First-principles data

optB88-vdW//r²SCAN+rVV10 run on amorphous SiO2 with 4.1 Si-CH3 per nm², reaction HfCl4 → HfCl3* + Cl*, 1.45 nm² cell (remark: r2SCAN+rVV10 missed its lab check on barriers; an unconfirmed saddle; may include the release of crowding strain; one patch of a glass that a learned potential made; the slab may have a lower form) finished: reaction barrier from the adsorbed state = 1.84 eV, ΔE‡ relative to the separated reactants = 0.85 eV
ωB97M-V//r²SCAN+rVV10 run on otherwise H-covered Si(001)-2×1, strained by −3.0% in its plane, reaction Cl* + H* → HCl(g) (recombinative desorption) at the two atoms of one dimer (Si-Cl and Si-H), 2.22 nm² cell (remark: r2SCAN+rVV10 missed its lab check on barriers; the saddle may be that of another motion) finished: activation energy barrier (Ea) = 2.80 eV, reverse activation barrier measured from the adsorbed final state = 0.01 eV, effective energy barrier including the desorption step (largest climb from any state to any later state) = 3.14 eV